Calculated properties

1. O3 Pr1 Y1 (Pnma, #62): r2SCAN mean atomic volume 15.1 Å3/atom
2. Gd5 Te7 (C2/m, #12): r2SCAN (remark: the magnetic order is undecided) net magnetization 0.59 μB per atom
3. Ge1 O32 S8 Te7 (P1, #1): HSE06 formation energy from the elements -1.00 eV/atom
4. NiAs-type NiS, H at an interstitial site (Hᵢ): r2SCAN interstitial hydrogen binding energy -1.45 eV, relaxation volume of one H interstitial 5.6 Å3, ΔM_tot of the cell on adding one H atom 1 μ_B
5. Mg3V2O8 (Cmce), (130) surface: r2SCAN surface formation energy 0.94 J m-2
6. S1 Sn1 Te1 (P2₁/c, #14): r²SCAN+rVV10, without spin-orbit coupling, at 300 K conduction-band density of states effective mass 0.76 mₑ, DOS effective mass md* for holes 2.20 mₑ
7. Cr8 F48 Sc1 Ti7 (P1̄, #2): r²SCAN+U formation energy from the elements -3.40 eV/atom
8. Mo1 Se1 Te1 (P3̄m1, #164): r²SCAN+rVV10 net magnetization 0.00 μB per atom
9. Fe1 Ga2 Mn1 (213) (I4/mmm, #139): r2SCAN surface formation energy 1.47 J m-2
10. Cu2 In1 Te3 (Cc, #9): r²SCAN+rVV10 mass per unit volume 6.21 g/cm^3, energy above the lowest-energy combination of other phases 2 meV atom⁻¹, crystal binding energy relative to isolated atoms 3.31 eV/atom, total density of states (TDOS) at EF 0.41 per eV per atom
11. Ag3PTe4 (Pmn21): HSE06 computed band gap Eg 0.74 eV
12. In4 Mg1 Sc3 (I4/mmm, #139): r2SCAN (remark: the magnetic order is undecided) net magnetization 0.12 μB per atom
13. ilmenite-type ZnTiO3 (R-3), (0001) surface: r2SCAN (remark: on (0001), next to O and Zn) r2SCAN activation energy for dissociation of adsorbed H₂ 0.80 eV, dissociative adsorption barrier of gas-phase H₂ (r2SCAN) 0.699 eV, r2SCAN dissociative adsorption energy of H₂ (adjacent fragments) -0.04 eV, r2SCAN transition-state energy for H₂ dissociation 0.70 eV
14. Bi1 Ga1 In2 S6 (P2₁/m, #11): DD-RSH-CAM with spin-orbit coupling computed DD-RSH-CAM minimum direct gap minus fundamental gap 0.06 eV
15. Nb1 Ni1 O6 Sr2 (I4/m, #87): r2SCAN shear modulus of elasticity 67 GPa, E-modulus 177 GPa
16. BiSbS3 (Pnma): r²SCAN+rVV10 sliding barrier ΔE_slide 8.21 meV/Å², barrier height for layer gliding (at the higher-barrier gap where there are two) 8.21 meV/Å²